Compound & Symmetry & Method & Share of the positive part of the expansion at 300 K that modes with a negative Grüneisen parameter cancel, by r2SCAN [%] & Mean linear thermal expansion at 300 K in the full quasi-harmonic approximation by r2SCAN [10⁻⁶/K] \\
\hline
LaSbSiO6 & P-31c & r2SCAN meta-GGA & 8 & 3.8 \\